DFT results

With LDA + Kubo-Greenwood on PBEsol geometries, we obtain for randomly placed C atoms on Si sites in NiSi2 in Fm-3m (12.1 per 100 lattice sites, or 18% of the Si sites, atoms at rest, averaged over directions) (remark: not checked against measurements; the lattice partly rebuilt itself on relaxing; a cell changed shape, which a film might not allow; not fully relaxed) a ρ_0 of 180 uOhm cm and a residual resistivity per unit defect concentration of 15 μΩ cm per % of sites.

With LDA + Kubo-Greenwood on PBEsol geometries, we obtain for randomly distributed O interstitials in W in Im-3m, #229 (N_defects/N_sites = 3.0/100, static ions, directional average) (remark: not checked against measurements; spin-orbit coupling, which is left out, would probably raise it) a ρ_0 of 21.7 uOhm cm and a residual resistivity per unit defect concentration of 7.2 μΩ cm per % of sites.

Calculations on amorphous Rh80C20 (melt-quenched, atoms at rest) with r2SCAN + Kubo-Greenwood on PBEsol geometries (remark: this method missed its lab check on glasses; some light atoms bonded to each other; not fully relaxed; a learned potential made the glass) yield a ρ_res of 85.9 uOhm cm.

With LDA + Kubo-Greenwood on PBEsol geometries, we obtain for randomly distributed Ru vacancies in Al3 Ru2 in I4/mmm, #139 (mean over directions with stationary atoms, defect-to-lattice-site ratio 3.0:100, or 8% of the ruthenium positions) (remark: not checked against measurements) a ρ_0 of 64.9 uOhm cm and a residual resistivity per unit defect concentration of 22 μΩ cm per % of sites.

With PBEsol + Kubo-Greenwood, we obtain for randomly distributed Ca vacancies in Ca1 Si1 in Cmcm, #63 (mean over directions with stationary atoms, defect-to-lattice-site ratio 6.2:100, or 12% of the calcium positions) (remark: not checked against measurements; the host has few or slow carriers, so it may be off severalfold) a ρ_0 of 176 uOhm cm and a residual resistivity per unit defect concentration of 28 μΩ cm per % of sites.

With LDA + Kubo-Greenwood on PBEsol geometries, we obtain for atomic site-swapping disorder in Si2 Ta1 in P6222, #180 (chemical long-range order 0.90 on a scale from 0 for random to 1 for ordered, stationary atoms, mean over directions) (remark: not checked against measurements) a ρ_0 of 138 uOhm cm.

With LDA + Kubo-Greenwood on PBEsol geometries, we obtain for randomly distributed Al vacancies in Al3 Ni5 in Cmmm, #65 (mean over directions with stationary atoms, defect-to-lattice-site ratio 6.2:100, or 17% of the aluminum positions) (remark: not checked against measurements) a ρ_0 of 73.8 uOhm cm and a residual resistivity per unit defect concentration of 12 μΩ cm per % of sites.

Calculations on atomic site-swapping disorder in Mo3 Si1 in Pm-3n, #223 (chemical long-range order 0.50 on a scale from 0 for random to 1 for ordered, stationary atoms, mean over directions) with r2SCAN + Kubo-Greenwood on PBEsol geometries (remark: not checked against measurements) yield a ρ_0 of 103 uOhm cm.

Calculations on randomly distributed substitutional Si on Ti sites in C1 Ti1 in Fm-3m, #225 (mean over directions with stationary atoms, defect-to-lattice-site ratio 2.9:100, or 6% of the titanium positions) with r2SCAN + Kubo-Greenwood on PBEsol geometries (remark: not checked against measurements; over 15% unsure, as the sampled cells differ; the extrapolation to zero broadening is over 20% unsure; the cells have too few levels near the Fermi level for a sure extrapolation; unreliable and perhaps mostly an artifact, as the method gives even the perfect crystal a sizable resistivity; functionals differ widely on it) yield a ρ_0 of 9.4 uOhm cm and a residual resistivity per unit defect concentration of 3.3 μΩ cm per % of sites.

With LDA + Kubo-Greenwood on PBEsol geometries, we obtain for randomly distributed Co vacancies in Co1 Si2 in Fm-3m, #225 (mean over directions with stationary atoms, defect-to-lattice-site ratio 2.9:100, or 9% of the cobalt positions) (remark: not checked against measurements) a ρ_0 of 25.3 uOhm cm and a residual resistivity per unit defect concentration of 8.7 μΩ cm per % of sites.

With LDA + Kubo-Greenwood on PBEsol geometries, we obtain for randomly distributed H interstitials in Ni1 Si1 in Pnma, #62 (N_defects/N_sites = 12.0/100, static ions, directional average) (remark: not checked against measurements; over 15% unsure, as the sampled cells differ; the extrapolation to zero broadening is over 20% unsure) a ρ_0 of 8.9 uOhm cm and a residual resistivity per unit defect concentration of 0.74 μΩ cm per % of sites.

With r2SCAN + Kubo-Greenwood on PBEsol geometries, we obtain for randomly distributed N interstitials in Si2 Ti1 in Fddd, #70 (N_defects/N_sites = 6.2/100, static ions, directional average) (remark: not checked against measurements) a ρ_0 of 97.0 uOhm cm and a residual resistivity per unit defect concentration of 16 μΩ cm per % of sites.

With PBEsol + Kubo-Greenwood, we obtain for randomly distributed substitutional Cu on Al sites in Al1 Ir1 in Pm-3m, #221 (mean over directions with stationary atoms, defect-to-lattice-site ratio 6.1:100, or 12% of the aluminum positions) (remark: not checked against measurements; the extrapolation to zero broadening is over 20% unsure; spin-orbit coupling, which is left out, would probably raise it) a ρ_0 of 41.0 uOhm cm and a residual resistivity per unit defect concentration of 6.7 μΩ cm per % of sites.

Calculations on randomly distributed substitutional O on N sites in Mo2 N1 in I41/amd, #141 (mean over directions with stationary atoms, defect-to-lattice-site ratio 3.1:100, or 9% of the nitrogen positions) with r2SCAN + Kubo-Greenwood on PBEsol geometries (remark: not checked against measurements; the extrapolation to zero broadening is over 20% unsure; may be somewhat high, as the method gives the perfect crystal a resistivity too; the perfect host distorts too; even the perfect host changes shape in PBEsol, so it may not keep this structure) yield a ρ_0 of 20.8 uOhm cm and a residual resistivity per unit defect concentration of 6.7 μΩ cm per % of sites.

Calculations on non-crystalline W80C20 (generated by the melt-quench method, ionic motion neglected) with r2SCAN + Kubo-Greenwood on PBEsol geometries (remark: this method missed its lab check on glasses; a learned potential made the glass) yield a ρ_res of 147 uOhm cm.

Calculations on randomly distributed substitutional Hf on Si sites in Hf2 Si1 in I4/mcm, #140 (mean over directions with stationary atoms, defect-to-lattice-site ratio 6.2:100, or 19% of the silicon positions) with PBEsol + Kubo-Greenwood (remark: not checked against measurements) yield a ρ_0 of 182 uOhm cm and a residual resistivity per unit defect concentration of 29 μΩ cm per % of sites.

With r2SCAN + Kubo-Greenwood on PBEsol geometries, we obtain for antisite disorder in Al3Sc in Pm-3m (long-range order parameter 0.90, where 1 is ordered and 0 random, atoms at rest, averaged over directions) (remark: not checked against measurements) a ρ_0 of 44.2 uOhm cm.

Calculations on randomly distributed substitutional Al on Nb sites in Al3 Nb1 in I4/mmm, #139 (D0_22 phase, defects on 12% of Nb sites, or 3.1 per 100 total sites, no lattice vibrations, isotropic average) with PBEsol + Kubo-Greenwood (remark: not checked against measurements; may be somewhat high, as the method gives the perfect crystal a resistivity too; the host has few or slow carriers, so it may be off severalfold) yield a ρ_0 of 281 uOhm cm and a residual resistivity per unit defect concentration of 90 μΩ cm per % of sites.

Calculations on randomly placed H atoms on N sites in TaN in P-6m2 (2.9 per 100 lattice sites, or 6% of the N sites, atoms at rest, averaged over directions) with r2SCAN + Kubo-Greenwood on PBEsol geometries (remark: not checked against measurements; unreliable and perhaps mostly an artifact, as the method gives even the perfect crystal a sizable resistivity; the host has few or slow carriers, so it may be off severalfold) yield a ρ_0 of 511 uOhm cm and a residual resistivity per unit defect concentration of 170 μΩ cm per % of sites.

Calculations on non-crystalline ZrSi2 (generated by the melt-quench method, ionic motion neglected) with PBEsol + Kubo-Greenwood (remark: the same calculation in r2SCAN missed its lab check on glasses; such Si-rich glasses come out far too low; a learned potential made the glass) yield a ρ_res of 156 uOhm cm.

Calculations on non-crystalline Ir65B35 (generated by the melt-quench method, ionic motion neglected) with LDA + Kubo-Greenwood on PBEsol geometries (remark: the same calculation in r2SCAN missed its lab check on glasses; a learned potential made the glass) yield a ρ_res of 134 uOhm cm.

With r2SCAN + Kubo-Greenwood on PBEsol geometries, we obtain for non-crystalline Rh80P20 (generated by the melt-quench method, ionic motion neglected) (remark: this method missed its lab check on glasses; a learned potential made the glass) a ρ_res of 97.1 uOhm cm.

With r2SCAN + Kubo-Greenwood on PBEsol geometries, we obtain for randomly distributed N interstitials in Al1 Rh1 in Pm-3m, #221 (N_defects/N_sites = 6.1/100, static ions, directional average) (remark: not checked against measurements; a cell changed shape, which a film might not allow; not fully relaxed) a ρ_0 of 177 uOhm cm and a residual resistivity per unit defect concentration of 29 μΩ cm per % of sites.

With r2SCAN + Kubo-Greenwood on PBEsol geometries, we obtain for randomly distributed Al vacancies in Al1 Ru1 in Pm-3m, #221 (mean over directions with stationary atoms, defect-to-lattice-site ratio 11.8:100, or 24% of the aluminum positions) (remark: not checked against measurements; run without spin, though such a defect may be magnetic) a ρ_0 of 81.3 uOhm cm and a residual resistivity per unit defect concentration of 6.9 μΩ cm per % of sites.

Calculations on randomly distributed substitutional Si on Os sites in Os1 Si1 in Pm-3m, #221 (mean over directions with stationary atoms, defect-to-lattice-site ratio 6.1:100, or 12% of the osmium positions) with r2SCAN + Kubo-Greenwood on PBEsol geometries (remark: not checked against measurements; spin-orbit coupling, which is left out, would probably raise it; many defects may have changed form on relaxing) yield a ρ_0 of 71.1 uOhm cm and a residual resistivity per unit defect concentration of 12 μΩ cm per % of sites.

With PBEsol + Kubo-Greenwood, we obtain for randomly distributed Ti vacancies in Si1 Ti1 in Pnma, #62 (mean over directions with stationary atoms, defect-to-lattice-site ratio 3.1:100, or 6% of the titanium positions) (remark: not checked against measurements; may be somewhat high, as the method gives the perfect crystal a resistivity too; the host has few or slow carriers, so it may be off severalfold) a ρ_0 of 148 uOhm cm and a residual resistivity per unit defect concentration of 47 μΩ cm per % of sites.

Calculations on randomly distributed substitutional B on Si sites in Si2 W1 in I4/mmm, #139 (mean over directions with stationary atoms, defect-to-lattice-site ratio 3.2:100, or 5% of the silicon positions) with PBEsol + Kubo-Greenwood (remark: not checked against measurements; the extrapolation to zero broadening is over 20% unsure; the host has few or slow carriers, so it may be off severalfold) yield a ρ_0 of 8.7 uOhm cm and a residual resistivity per unit defect concentration of 2.7 μΩ cm per % of sites.

Calculations on randomly distributed O interstitials in Ta in Im-3m, #229 (N_defects/N_sites = 12.0/100, static ions, directional average) with r2SCAN + Kubo-Greenwood on PBEsol geometries (remark: not checked against measurements) yield a ρ_0 of 67.3 uOhm cm and a residual resistivity per unit defect concentration of 5.6 μΩ cm per % of sites.

With PBEsol + Kubo-Greenwood, we obtain for randomly distributed substitutional H on C sites in C1 W1 in P-6m2, #187 (mean over directions with stationary atoms, defect-to-lattice-site ratio 5.9:100, or 12% of the carbon positions) (remark: not checked against measurements; the extrapolation to zero broadening is over 20% unsure) a ρ_0 of 115 uOhm cm and a residual resistivity per unit defect concentration of 20 μΩ cm per % of sites.

With LDA + Kubo-Greenwood on PBEsol geometries, we obtain for randomly placed Al vacancies in Ni2Al3 in P-3m1 (3.0 per 100 lattice sites, or 5% of the Al sites, atoms at rest, averaged over directions) (remark: not checked against measurements; over 15% unsure, as the sampled cells differ) a ρ_0 of 37.4 uOhm cm and a residual resistivity per unit defect concentration of 12 μΩ cm per % of sites.

With PBEsol + Kubo-Greenwood, we obtain for randomly distributed Pd vacancies in Pd2 Si1 in P-62m, #189 (mean over directions with stationary atoms, defect-to-lattice-site ratio 5.8:100, or 9% of the palladium positions) (remark: not checked against measurements; the extrapolation to zero broadening is over 20% unsure; part may come from the host's own distortion; a cell changed shape, which a film might not allow) a ρ_0 of 42.3 uOhm cm and a residual resistivity per unit defect concentration of 7.3 μΩ cm per % of sites.

With r2SCAN + Kubo-Greenwood on PBEsol geometries, we obtain for randomly distributed Si vacancies in Rh1 Si1 in Pnma, #62 (mean over directions with stationary atoms, defect-to-lattice-site ratio 3.0:100, or 6% of the silicon positions) (remark: not checked against measurements; may be somewhat high, as the method gives the perfect crystal a resistivity too; the host has few or slow carriers, so it may be off severalfold) a ρ_0 of 161 uOhm cm and a residual resistivity per unit defect concentration of 54 μΩ cm per % of sites.